Calculated properties

We ran HSE06 on Ti_{In} (site 7 of 7) in orthorhombic In₇NP₃As₃ [Imm2] (1 out of 14) (remark: doubtful: a hybrid seldom loses a moment, so this one has probably kept a false state from its start) and found that its theoretical widest gap near the Fermi level is 0.358 eV, its theoretical gap between filled and empty levels is 0.000 eV, its net spin moment of the cell is 0.000 μB and its largest spin moment on one atom is 0.000 μB.
We ran HSE06+D3(BJ) on neutral V_{S} (1-fold site) in monoclinic AlPS₄ [C2/m] (48 atoms per supercell) and found that its theoretical widest gap near the Fermi level is 2.651 eV and its theoretical gap between filled and empty levels is 2.651 eV.
We ran HSE06 on a neutral Se interstitial in CdHg3SeTe3 [Amm2] (32-atom cell) and found that its theoretical widest gap near the Fermi level is 0.661 eV and its theoretical gap between filled and empty levels is 0.661 eV.
When neutral Cl_{Br} in orthorhombic WCl₃Br [Immm] (30 atoms per supercell) is calculated with HSE06+D3(BJ) (remark: doubtful), the theoretical widest gap near the Fermi level is 1.106 eV.
We ran LDA on Fr2PdBr6 [Fm-3m] and found that its theoretical widest gap near the Fermi level is 0.683 eV and its theoretical gap between filled and empty levels is 0.683 eV.
When neutral V_{Te} in monoclinic ordered HfS₀.₅Se₁.₂₅Te₀.₂₅ [Pm] (48 atoms per supercell) is calculated with r2SCAN+D3(BJ)-ATM (remark: doubtful: the moment doesn't fit the electron count, so bands are partly filled on this k-mesh), the theoretical widest gap near the Fermi level is 0.739 eV and the theoretical gap between filled and empty levels is 0.000 eV.
When neutral V_{S} (site 1 of 5) in rhombohedral ordered Mg₀.₂Hg₀.₄Zn₀.₄S [R3m] (30 atoms per supercell) is calculated with WC, the theoretical widest gap near the Fermi level is 0.461 eV and the theoretical gap between filled and empty levels is 0.461 eV.
We ran r2SCAN on neutral Zr_{Ti} in tetragonal ordered Zr₀.₅Ti₀.₅PtSi [P4̄m2] (48 atoms per supercell) and found that its theoretical widest gap near the Fermi level is 1.252 eV and its theoretical gap between filled and empty levels is 1.252 eV.